The band of the O-H stretch of weakly hydrogen-bonded OH bonded to two Hf (one mode per cell) at the reacting site after the step OH* + aniline → NHPh* + H2O on hydroxylated monoclinic HfO2(-111), with 2.3 terminal OH and 2.3 bridging OH per nm² (1.3 nm² cell) was studied in GGA-PBEsol (remark: the product may have lower forms), where its average bond length for the stretching mode equals 0.992 Å.

the gas-phase dissociative ionization e⁻ + GeMe3(SiCl3) → GeMe2(SiCl3) + CH3⁺ + 2 e⁻ was studied in ωB97M-V//ωB97X-D3(BJ) (remark: not checked against measurements), where its minimum energy thermochemically required for the reaction at 0 K equals 13.07 eV.

Within GGA-PBEsol, polar orthorhombic (Pca21) HfO2 with Y on 6.25% of the cation sites and compensating vacancies on 1.56% of the O sites (stress-free, one quasi-random Hf30Y2O63 cell) (remark: not checked against measurements) is found to have a theoretical band gap (counting any defect levels) of 3.4 eV.

the reaction ring-C6* → chain-C6* on Si-terminated NbSi2(10-12) (chain-C6: a chain of bare carbon atoms, ring-C6: a ring of bare carbon atoms) was studied in harmonic transition-state theory on RPBE//rev-vdW-DF2 (remark: the surface itself rearranges), where its 200 °C forward rate constant, log10(k/s⁻¹) equals 8.7, its 300 °C forward rate constant, log10(k/s⁻¹) equals 9.5, its 400 °C forward rate constant, log10(k/s⁻¹) equals 10.1 and its log10 kb(300 °C) in s⁻¹, backward reaction equals 2.0.

6-atom Ti nucleus on a Ru(0001) substrate (most stable configuration found, no reaction with the surface) was studied in RPBE (remark: the same calculation in r2SCAN+rVV10 missed its lab check; a larger cell may hold a lower, longer shape), where its binding energy per atom relative to isolated adatoms (positive = bound) equals -0.17 eV, its E_(N−1) + E1 − EN (adsorbed clusters and isolated adatom) equals -0.38 eV, its energy per atom relative to the bulk metal equals -0.63 eV, its binding energy per atom relative to free atoms (positive = bound) equals 5.44 eV, its ΔE of fission into supported clusters of size 4 and 2 equals -0.56 eV and its ΔE of fission into supported clusters of size 3 and 3 equals -0.84 eV.

Within r²SCAN, an O atom (bonded to 1 In and 3 Zn; 2.63 Å from the defect) at an O vacancy holding two H (charge 0; as two H on metals; the missing O was bonded to 3 In and 1 Zn; nearest metals In at 2.1 Å, Zn at 2.1 Å, In at 2.2 Å, In at 2.6 Å and Zn at 2.9 Å) in amorphous indium-zinc oxide (1:3 In:Zn) (remark: not checked against measurements; a learned potential made the glass; with the core hole its sign may differ) is found to have an initial-state O 1s core-level binding energy shift relative to the O average in the defect-free film of 0.03 eV and an initial-state O 1s core-level binding energy shift relative to the same atom in the defect-free structure of 0.05 eV.

wurtzite Al0.67Sc0.33N with In on 12.5% of the cation sites (stress-free, one quasi-random Al26Sc16In6N48 cell) was studied in r²SCAN (remark: the same calculation in r2SCAN+rVV10 missed its lab check), where its kt^2 equals 16.9 %.

SnS2 on ZrS2 (antiparallel heterobilayer, AbC BaC stacking) (anion positions in capital letters, lowest plane first, strained to remove the lattice mismatch) was studied in HSE06-D3(BJ) on r2SCAN+rVV10 geometries (remark: not checked against measurements), where its change in electrostatic potential from the bottom vacuum to the top vacuum equals -29.7 mV.

The etch step (*Si)2SiBr2 + HBr(g) → (*Si)SiBr3 + *SiH (HBr breaking the Si-Si back bond; once the site has reacted with 1 HBr) on Si(100)-(2×1), with one Br on each dimer atom (1.18 nm² cell) was studied in transition-state theory on ωB97M-V//r2SCAN+rVV10 (remark: r2SCAN+rVV10 missed its lab check on barriers; a lower path may exist; includes the strain of a crowded layer), where its log10 of the reaction rate per free site (s⁻¹) from the gas at 1 Torr and 25 °C equals -28.3, its log10 of the reaction rate per free site (s⁻¹) from the gas at 1 Torr and 250 °C equals -15.2, its log10 of the reaction rate per free site (s⁻¹) from the gas at 1 Torr and 600 °C equals -8.1, its base-10 logarithm of the forward rate constant in s⁻¹ at 25 °C, with the adsorbed state as the initial state equals -22.6 and its base-10 logarithm of the forward rate constant in s⁻¹ at 250 °C, with the adsorbed state as the initial state equals -8.1.

Within ωB97X-D3(BJ), gaseous NiH2⁺ (doublet, rearranged, cation of: nickel dihydride) is found to have a zero-point energy EZP of 0.401 eV.

An N atom (in a molecule with no bond to the surface; bonded to 2 C and Si) of intact adsorbed SiH2(NEt2)2 on amorphous SiO2 with 4.1 OH per nm² (coverage 0.69 per nm²) was studied in HSE06 ΔSCF on r2SCAN+rVV10 geometries (remark: not checked against measurements; one small patch, and a learned potential made the glass; the surface is metastable, as it has a lower form), where its core-level N 1s binding-energy shift (relative to N bonded to 2 C and Si in gaseous SiH2(NEt2)2) equals -0.04 eV.

A surface Al atom (bonded to 6 Ru and 4 Al, and to Cl of the adsorbate; 0.1 Å below the adsorbate-free surface's top heavy atom; one of 2 alike) beside reacted InCl3 (split into ClIn (on Ru) and 2 × Cl (on Al and Ru)) on bare RuAl(110) (coverage 1.00 per nm²) was studied in RPBE ΔSCF on r2SCAN+rVV10 geometries (remark: its lab check passed, but had no case like this; its calibration, in a metal, may not carry over; other products may be lower), where its Al 2p3/2 core-electron binding energy (CEBE) from EF on a scale anchored to one measured line equals 72.34 eV.

Within r2SCAN+rVV10//rev-vdW-DF2, the (111) surface plane of platinum silicide (PtSi) (space group No. 62) (outer planes as cut: Si/Pt/Pt/Si at depths of 0.0/0.8/1.1/1.9 Å, axes: 5.7 × 3.6 × 6.0 Å) (remark: not checked against measurements; the surface reconstructs far from this termination) is found to have a surface formation energy of 1.7 J/m2.

gaseous Mo(CO)2(NO) (name: dicarbonyl(nitrosyl)molybdenum) was studied in B2GP-PLYP-D3(BJ)//ωB97X-D3(BJ) (remark: not checked against measurements; spin-contaminated), where its IE_ad equals 6.04 eV.

Within r²SCAN, Si3Ge:As (P-4m2, [As] = 3.8×10²⁰ cm⁻³, 3.12% of Ge sites) (ordered alloy supercell, periodic charge-neutral doping, pristine r2SCAN lattice constants, SOC not included) (remark: not checked against measurements) is found to have a scattering potential of the dopant for conduction electrons (product of cell volume and r.m.s. matrix element, wave vector change 0.57 Å⁻¹, 0.21 eV from the band edge) of 29 eV Å³.

polar o-Hf0.5Zr0.5O2 with 12.5% of the cations replaced by Y and 3.12% of the O sites left vacant as compensation ((001) film, 0% biaxial strain, Hf14Zr14Y4O62 SQS cell, single domain, axis 1 = long axis, axis 3 ∥ P (fluorite reference)) was studied in GGA-PBEsol (remark: not checked against measurements), where its d33,f along the film normal equals -1.59 pm/V.

Within detailed balance with unit sticking on rev-vdW-DF2, a cyclopentadiene molecule adsorbed on the (110) face of tungsten (remark: this method missed its lab check on binding energies) is found to have a common logarithm of the desorption rate coefficient k_des in s⁻¹ at 200 °C of -9.5, a common logarithm of the desorption rate coefficient k_des in s⁻¹ at 300 °C of -4.7 and a common logarithm of the desorption rate coefficient k_des in s⁻¹ at 400 °C of -1.4.

A substitutional Er impurity in cubic diamond (C) (net charge -1 e) was studied in r²SCAN, where its Er displacement from the ideal lattice site equals 0.00 Å.

the gas-phase dissociation CH2FCF3⁻ (much stretched) → CF3CH2⁻ + F (parent molecule: 1,1,1,2-tetrafluoroethane) was studied in ωB97M-V//ωB97X-D3(BJ) (remark: not checked against measurements; the ion is at best metastable), where its dissociation energy at 0 K equals 2.66 eV.

the splitting of a free MoHF4 molecule into neutral MoHF3 and F fragments was studied in ωB97M-V//ωB97X-D3(BJ) (remark: not checked against measurements), where its bond dissociation energy at 0 K equals 3.79 eV.

Within HSE06 on r2SCAN geometries, an In atom (bonded to 6 O; to 5 O without the defect; 2.92 Å from the defect) at interstitial H (charge -1; as a hydroxyl; nearest metals Ga at 2.7 Å, Zn at 2.7 Å, In at 2.9 Å, In at 2.9 Å and In at 3.1 Å) in amorphous In-Ga-Zn-O (In:Ga:Zn = 2:2:1) (remark: such values missed their lab check, which had only other elements; a learned potential made the glass; metals trap two of the electrons, and in HSE06 such forms are almost never as stable as charge +1) is found to have a ¹¹⁵In quadrupolar coupling constant C_Q of -246 MHz.

Within r2SCAN+rVV10, a neutral Sn atom on Si's site in hydrogen-terminated Si(001)-2×1 surface with an in-plane strain of +1.5% (periodic cell with a 2.44 nm² cross section) is found to have a Hirshfeld charge of the Sn atom (in the sixth atomic layer) of 0.08 e and a Hirshfeld charge of the Sn atom (in the ninth atomic layer) of 0.08 e.

Within GGA-PBEsol, the surface step with line direction [1-10] on the (110) plane of molybdenum (Mo) (space group No. 229) (non-reconstructed (5 5 -2) vicinal slab, 1 ML step height, 7.8 Å terrace width) is found to have a drop in ledge energy per repeat length on geometry optimization of 351 meV, a number of extra broken bonds per step period relative to the terraces (3.25 Å cutoff) of 4, a translational period parallel to the ledge of 4.42 Å and a step height of 2.21 Å.

Within r2SCAN ΔSCF on r2SCAN+rVV10 geometries, a surface Co atom (bonded to 7 Si, and to O of the adsorbate; 0.5 Å below the adsorbate-free surface's top heavy atom) beside intact adsorbed OH on bare CoSi2(111), ending in a Si-Co-Si trilayer (coverage 0.91 per nm²) (remark: its lab check passed, but had no case like this) is found to have a Co 2p3/2 chemical shift referenced to the substrate's own Co 2p3/2 line of -0.34 eV, a Co 2p3/2 core-level shift excluding final-state screening, relative to the same line of the substrate of -0.11 eV and a final-state term of ΔEB(Co 2p3/2) relative to the substrate peak of -0.23 eV.

Within r2SCAN with a full core hole, an O atom (neighbours Ga at 1.85 Å (which has 4 O), In at 2.11 Å (5 O), In at 2.13 Å (6 O)) in amorphous In-Ga-Zn-O (In:Ga:Zn = 3:1:2) (no defects, quench #4, broadening = 1 eV, energy calibrated to expt. ZnO peak) (remark: such values missed their lab check; a learned potential made the glass) is found to have a X-ray absorption onset E_onset at the O K edge (0.25 Mb criterion) of 531.83 eV, an intensity-weighted mean energy of the O K-edge absorption (528–548 eV) of 538.38 eV, an O K-edge XAS peak position (1st of 2 peaks) of 534.3 eV and an O K-edge absorption peak energy (2nd of 2 peaks) of 537.3 eV.

the gas-phase reaction vtms → Si(CH2)(CH3)2 + C2H4 (vtms: vinyltrimethylsilane, SiC5H12) was studied in CCSD(T)//PBE0-D3(BJ) (remark: the same calculation in ωB97M-V missed its lab check on main-group barriers), where its activation enthalpy of an individual reaction step at 298 K equals 360.2 kJ mol⁻¹.

the gas-phase reaction Ti(CH3CH(CH3)O)4 → TiH(CH3CH(CH3)O)3 + CH3C(CH3)O was studied in transition-state theory on r2SCAN-D4//PBE0-D3(BJ) with Lindemann falloff (remark: the same calculation in ωB97M-V missed its lab check on main-group rates; the saddle lies below the separated products), where its log10 k(T, p) in s⁻¹ for T = 300 °C, p = 100 Pa, bath gas N2 equals -3.8.

Within LDA, the tetragonal polymorph of ZrO2 (P42/nmc) with tin replacing 37.5% of the host cations (unstressed, disorder represented by a single Zr20Sn12O64 quasirandom cell) (remark: not checked against measurements) is found to have a shortest pseudocubic lattice parameter of 5.038 Å, a pseudocubic lattice parameter bpc, with apc ≤ bpc ≤ cpc of 5.042 Å and a longest pseudocubic axis of 5.233 Å.

B20 cobalt monosilicide (space group No. 198) was studied in r2SCAN + Boltzmann transport (remark: this method missed its lab check), where its resistivity due to electron-phonon scattering at 295 K equals 72.1 μΩ·cm, its resistivity due to electron-phonon scattering at 373 K equals 78.5 μΩ·cm and its resistivity due to electron-phonon scattering at 673 K equals 102 μΩ·cm.

the aqueous conversion of [Ru(C2H3O3)(H2O)4]²⁺ (octahedral, doublet, ligand bound by 1 alcohol OH and 1 carboxyl O, protonated at coordinated alcohol O) to [Ru(C2H4O3)(OH)(H2O)4]²⁺ (octahedral, doublet, ligand bound by 1 carboxyl O, protonated at alcohol O and carboxyl O) (balanced by liquid water; ligand, in any protonation state: glycolate) was studied in r2SCAN-D4/SMD//B3LYP-D4 with no outer waters (remark: not checked against measurements), where its ΔG° at 25 °C equals 18.6 kJ mol⁻¹.

Within r2SCAN with spin–orbit coupling + a Boltzmann size-effect model, α-molybdenum disilicide (orientation-averaged, single crystal, diffuse surface scattering (p = 0)) (remark: not checked against measurements; its bulk resistivity comes from a calculation that missed its lab check) is found to have an electrical resistivity at T = 295 K for a square cross-section interconnect line with 5 nm width of 140 μΩ·cm, an electrical resistivity at T = 295 K for a square cross-section interconnect line with 10 nm width of 78.0 μΩ·cm, an electrical resistivity at T = 295 K for a square cross-section interconnect line with 20 nm width of 46.8 μΩ·cm and an electrical resistivity at T = 295 K for a square cross-section interconnect line with 50 nm width of 27.8 μΩ·cm.

Within rev-vdW-DF2, the reaction Ru(CH3C(CH)C(CH2)CH3)(CO)3* → Ru(CO)3* + CH3C(CH)C(CH2)CH3* on Ru/Si-terminated CsCl-type RuSi(110) (remark: the barrier may be too low, as DFT didn't follow the whole path) is found to have a Ru–C distance in the transition state, breaking bond of 2.86 Å, an absolute value of the transition-state imaginary frequency, frozen slab of 38 cm⁻¹, a q_Bader(ads) at the TS of -0.95 e and a ZPVE correction to the forward barrier height of -0.01 eV.